Calculated properties

Q: What does RPBE give for the (100) facet of cubic zirconium monocarbide (slab: large)?
A: The ΔE_H (RPBE) is -0.47 eV.

Task: estimate the RPBE result for the (11-21) facet of ScCuGe [P-62m, hexagonal].
Answer: ΔE_H (RPBE) -0.69 eV

Q: What does RPBE give for the (0001) facet of MnAu3Sn4 [P63mc, hexagonal]?
A: The ΔE_H (RPBE) is 0.18 eV, the E_ads of CO (RPBE) is -0.02 eV and the RPBE adsorption energy difference ΔE_H − ΔE_CO is 0.19 eV.

Q: What does RPBE give for the (011) surface of Ni3AuGe4 [Pm] (slab: large)?
A: The ΔE_H (RPBE) is -0.04 eV, the ΔE_Cl (RPBE) is -0.71 eV and the ΔE_H* − ΔE_Cl* (RPBE) is 0.67 eV.

Q: What does RPBE give for the (0001) facet of Ti4Ta2Ga3C4 [P-6m2, hexagonal] (slab: large)?
A: The ΔE_H (RPBE) is -0.25 eV.

Task: estimate the RPBE result for the (001) facet of K6Bi2O [Amm2, orthorhombic] (remark: relaxed again to a c axis 9% longer than its try's).
Answer: ΔE_H (RPBE) 0.09 eV

Q: What does RPBE give for the (211) facet of ZrNi4P2 [P42/mnm, tetragonal]?
A: The ΔE_H (RPBE) is -0.61 eV, the E_ads of CH3 (RPBE) is 0.58 eV and the RPBE adsorption energy difference ΔE_H − ΔE_CH3 is -1.19 eV.

Q: What does RPBE give for the (001) surface of Ta6Ga2Ge9As [C2] (slab: large)?
A: The ΔE_H (RPBE) is -0.17 eV, the ΔE_N (RPBE) is -0.65 eV and the ΔE_H* − ΔE_N* (RPBE) is 0.48 eV.

Task: estimate the RPBE result for the (100) facet of BaNbO3 [P23, cubic].
Answer: ΔE_H (RPBE) -0.78 eV

Q: What does RPBE give for the (010) facet of Rh2SnAs [P21/c, monoclinic]?
A: The ΔE_H (RPBE) is -0.15 eV.

Q: What does RPBE give for the (001) facet of Pt5GaAs [P4/mmm, tetragonal]?
A: The ΔE_H (RPBE) is -0.24 eV.

Q: What does RPBE give for the (001) facet of TiPt6Sn [P4/mmm, tetragonal]?
A: The ΔE_H (RPBE) is -0.47 eV, the E_ads of CO (RPBE) is -1.29 eV and the RPBE adsorption energy difference ΔE_H − ΔE_CO is 0.82 eV.